First-principles data

We ran transition-state theory on r2SCAN+rVV10 on the reaction Ru(chd)(CO)3 → Ru(chd)(CO)2* + CO (Ru(chd)(CO)3 = tricarbonyl(1,3-cyclohexadiene)ruthenium) at a full inhibitor layer of acetylacetone (enol) (bound by Hacac + NH2* → C5H7O2* + NH3; 3.4 per nm²), less one molecule per cell, on a-Si3N4 with an areal density of 4.3 per nm² for NH2 and 4.3 per nm² for NH (in-plane cell area 1.16 nm², pressure of the gas 10 Pa) (remark: not checked against measurements; a lower path may exist; from a constrained structure, not a true saddle; its edge-sharing tetrahedra may be unusually reactive; one patch of a glass that a learned potential made; the slab has a lower form; with estimated vibrations) and found that its log10 of the attempt frequency for reaction from the adsorbed state in s⁻¹ at 250 °C is 13.4 and its log10 of the rate constant from the adsorbed state in s⁻¹ at 250 °C is -9.8. We ran HSE06 hybrid DFT on Y on Hf's site near the interface of monoclinic HfO2(001) on amorphous SiO2 (d = 0.9 Å from interface 2 into the monoclinic HfO2 layer, site with 7 O nearest neighbours) (remark: one site in one model; this method missed its lab check) and found that its isotropic 17O hyperfine splitting constant of the atom bearing the most spin density, in the 0 charge state is -44.9 MHz. When the band of the symmetric Si-H stretch of SiH3 bonded to Si (one mode per cell) at the reacting site after the step SiH4(g) → SiH3* + H* (at two neighbouring top atoms (bare Si and bare Si)) on otherwise H-covered Si(111) (1.2 nm² cell) is calculated with GGA-PBEsol (remark: not checked against measurements; the product may have lower forms), the absolute IR intensity A per cell (E-field perpendicular to the surface) is 20 km/mol. We ran r2SCAN with HSE06 band edges + a polaron self-interaction correction on a lithium interstitial in zircon-type ZrSiO4 (remark: a lower state may be missing) and found that its zero-phonon line for hole capture in charge state 0 is 5.29 eV, its Franck–Condon shift for hole capture at charge 0 is 0.83 eV, its average phonon energy for hole capture in charge state 0 is 93 meV, its Huang–Rhys factor (lower bound) for hole capture in the 0 charge state is 8.8, its classical activation barrier to radiationless hole capture at a centre of charge 0 is 6.03 eV and its emission FWHM at room temperature for hole capture in charge state 0 is 0.67 eV. We ran r2SCAN meta-GGA on LiTaO3 (space group R3c) (LiNbO3-type, (01-12)[01-1-1] shear, other stress components relaxed) and found that its strain normal to the shear plane at 14.9% shear strain is 0.7 % and its strain normal to the shear plane at 15.8% shear strain is 0.8 %. When aluminum-site beryllium in 2H-AlN (q = -1, defect density 1×10²⁰ cm⁻³, without phonon-carrier scattering, orientational average) is calculated with PBEsol (partly with r2SCAN force constants) + T-matrix and Boltzmann transport (remark: the same calculation in r2SCAN missed its lab check on dopants that give free carriers; the defect's scattering is probably a little low), the lattice contribution to the thermal conductivity at 200 K is 422 W/m-K, the lattice contribution to the thermal conductivity at 400 K is 167 W/m-K and the lattice contribution to the thermal conductivity at 600 K is 105 W/m-K. We ran DFT-LDA on Mg-substituted wurtzite BeO (4.17% cation-site substitution) (unstressed, disorder represented by a single Be46Mg2O48 quasirandom cell) (remark: not checked against measurements) and found that its open-circuit LA velocity along c, v_L^D is 12.28 km s⁻¹. When the reaction O-H* + RuO4 → O-RuO3(OH)* at a full inhibitor layer of 1,2,4-triazole (bound by triazole + OH* → C2H2N3* + H2O; 3.4 per nm²) on amorphous SiO2 film surface with an areal OH density of 4.1/nm² (in-plane cell area 1.45 nm², pressure of the gas 10 Pa) is calculated with transition-state theory on rev-vdW-DF2//r2SCAN+rVV10 (remark: not checked against measurements; an unconfirmed saddle; one patch of a glass that a learned potential made; the product can fall back, so it assumes a further step that takes 1 s; the slab has a lower form; with estimated vibrations), the base-10 logarithm of the per-site net rate in s⁻¹ at 150 °C, assuming no competing reactions is -29.5, the base-10 logarithm of the per-site net rate in s⁻¹ at 250 °C, assuming no competing reactions is -26.2 and the base-10 logarithm of the per-site net rate in s⁻¹ at 350 °C, assuming no competing reactions is -23.9. When Mo(N(CH3)2)2 adsorbed on Si-terminated tetragonal MoSi2(112) precovered with 14.5 Si per nm² (lateral cell area: 1.65 nm²) is calculated with rev-vdW-DF2 (remark: the surface itself rearranges; the search may have missed a lower arrangement of the layer), the shortest adsorbate-to-substrate Mo–Si bond distance is 2.39 Å, the shortest adsorbate-to-substrate N–Si bond distance is 1.82 Å, the maximum Mo-N bond length within the adsorbate is 2.37 Å and the maximum C-N bond length within the adsorbate is 1.48 Å. We ran HSE06 hybrid DFT on Hf on Zn's site with added H near the interface of amorphous Al2O3 on amorphous InGaZn4O7 (2.3 Å into the amorphous InGaZn4O7 from interface 1) (remark: one site in one model; the glass itself may hold the carrier; this method missed its lab check) and found that its (+3/+1) charge transition level above the VBM of amorphous InGaZn4O7 is 2.26 eV. When gaseous CH3I⁺ (doublet, cation of: iodomethane) is calculated with ωB97X-D3(BJ), the ZPE is 0.948 eV, the lowest harmonic vibrational frequency is 467 cm-1 and the highest harmonic frequency ω_max is 3191 cm-1. We ran harmonic transition-state theory on RPBE//rev-vdW-DF2 on the reaction CH3C(O)NCH2* + O* → CH3C(O)NCH* + OH* on Ru(10-15) and found that its 200 °C forward rate constant per site at unit coverages, log10(k/s⁻¹) is -5.6, its 300 °C forward rate constant per site at unit coverages, log10(k/s⁻¹) is -2.4, its 400 °C forward rate constant per site at unit coverages, log10(k/s⁻¹) is -0.2 and its log10 of the reverse reaction rate per site in s⁻¹ at unit coverages and 300 °C is 2.0. When WO(CH3)Cl3* dissociation into WOCl3* and CH3* on W(110) is calculated with optB88-vdW//rev-vdW-DF2 (remark: the same calculation in rev-vdW-DF2 missed its lab check; no saddle, as the path falls straight to the products; further bonds break past the saddle), the barrier along the proposed path, relative to the adsorbed reactant is 0.23 eV. When an O atom (bonded to 1 Ga and 3 Zn; 2.76 Å from the defect) at interstitial H (charge -1; as H on metal; nearest metals Zn at 1.6 Å, In at 1.9 Å, Zn at 2.9 Å, In at 3.1 Å and Ga at 3.2 Å) in InGaZnO4 quenched into the amorphous state at 270 K ps⁻¹ is calculated with HSE06 on r2SCAN geometries (remark: such values missed their lab check; a learned potential made the glass; usually not the lowest form at this charge), the ¹⁷O NMR quadrupolar coupling parameter C_Q is 3.33 MHz. When an interstitial carbon impurity at the 61.9° asymmetrical (1 -5 5)/(-7 -1 1) boundary (Σ = 17) in CoSi2 (fluorite structure) (MLIP stability rank 1/107 (rank 1 most stable), solute coverage 0.99 atoms/nm²) is calculated with PBEsol + Landauer transport (remark: the same calculation in r2SCAN missed its lab check on pure metals' clean boundaries; may depend on the cell's size; may not be converged), the Δγ_GB (specific resistance change from the clean GB) is -0.58 fΩ m², the areal resistance is 2.27 fΩ m², the mean electron reflection probability for incidence from the (1 -5 5) grain is 64.8 %, the mean electron reflection probability for incidence from the (-7 -1 1) grain is 64.5 % and the ballistic Landauer conductance per unit area is 0.2842 ×10¹⁵ S/m². When Hf0.5Zr0.5O2, orthorhombic Pbca, antipolar, V_O site fraction 1.56%, uncompensated (polar-phase (001) in-plane lattice, ε_∥ = -2%, this phase in its lowest-energy epitaxial orientation, single quasirandom Hf16Zr16O63 supercell) is calculated with r2SCAN+rVV10 (remark: not checked against measurements), the calculated band gap (counting any defect levels) is 1.77 eV. When an isolated pair of neutral B and Lu atoms (lowest electronic state found, spin-unrestricted) is calculated with scalar-relativistic MP2 (remark: less sure, as one determinant describes the pair poorly; unlike r2SCAN's), the N↑ − N↓ at 2 Å separation is 4. We ran rev-vdW-DF2//r2SCAN+rVV10 on the reaction HF(g) → F(surface) + 1/2 H2(g) on initially bare Mo(100), after adsorbing 30.3 F per nm² (0.79 nm² cell) (remark: r2SCAN+rVV10 missed its lab check; a rebuilt layer, which a real surface needn't reach; its electronic state is in doubt; r2SCAN+rVV10's magnetism here may be an artefact) and found that its average reaction energy from zero to this coverage is -0.76 eV. We ran ωB97M-V//ωB97X-D3(BJ) on the gas-phase dissociative ionization e⁻ + Et2O → CH3CH2OCH2 + CH3⁺ + 2 e⁻ (parent molecule: diethyl ether) and found that its E_th (thermochemical, 0 K) is 13.41 eV. When the gas-phase reaction PH2(OSiMe3) → PH + SiMe3(OH) is calculated with transition-state theory on r2SCAN-D4//PBE0-D3(BJ) (remark: not checked against measurements; the products need a change of spin), the log10 k_uni (s⁻¹) in the high-pressure limit at 200 °C is -15.5, the log10 k_uni (s⁻¹) in the high-pressure limit at 300 °C is -10.4 and the log10 k_uni (s⁻¹) in the high-pressure limit at 400 °C is -6.8. We ran r2SCAN + T-matrix and Boltzmann transport on Mo on Al's site in α-Al2O3 (space group R-3c) (neutral, 3 unpaired electrons, averaged over directions) (remark: this method missed its lab check; leaves out scattering by the defect's spin or reorientation) and found that its κ_L at room temperature with 1 × 10¹⁷ defects/cm³ is 39.5 W/m-K, its lattice thermal conductivity at room temperature for a defect concentration of 1 × 10¹⁸ cm⁻³ is 39.4 W/m-K, its κ_lat(300 K) at a defect concentration of 1×10¹⁹ cm⁻³ is 38.0 W/m-K, its phononic thermal conductivity at room temperature with 1 × 10²⁰ defects per cubic centimeter is 30.5 W/m-K and its phonon thermal conductivity at room temperature and a defect density of 1 × 10²¹ cm⁻³ is 16.1 W/m-K. When O–H bond scission in adsorbed OH on Ir(111) with an O precoverage of 9.7 × 10^14 cm⁻² (lateral cell area: 1.03 nm²) is calculated with rev-vdW-DF2 (remark: the barrier may be too high, as the path starts above the reactants' lowest state; the layer rearranges into a higher form than its reference, and a lower one may exist; the search may have missed a lower arrangement of the layer), the O-H separation at the saddle point for the dissociating bond is 1.60 Å, the modulus of the imaginary harmonic frequency of the transition structure on a rigid slab is 575 cm-1, the q_ads(TS), net Bader charge is -0.54 e and the ΔZPE‡ (forward) is -0.13 eV. We ran scalar-relativistic LDA on a pair of neutral Nb and Mo atoms in vacuum (vs. E_cm, classical scattering on the repulsive part of V(r), lowest state found) (remark: not checked against measurements) and found that its momentum transfer cross-section σ_mt at a collision energy of 100 eV is 4.31 Å², its momentum transfer cross-section σ_mt at a collision energy of 300 eV is 2.95 Å², its momentum transfer cross-section σ_mt at a collision energy of 1000 eV is 1.72 Å² and its momentum transfer cross-section σ_mt at a collision energy of 3000 eV is 0.901 Å². We ran PBEsol ΔSCF on r2SCAN+rVV10 geometries on an N atom (bonded to 2 C and Ti, and to Al of the surface; one of 2 alike) of intact adsorbed Ti(NMe2)4 on pristine NiAl(110) (surface coverage 1.08 nm⁻²) (remark: its lab check passed, but had no case like this) and found that its N 1s BE (vs. E_F, one-point calibration to experiment) is 398.40 eV.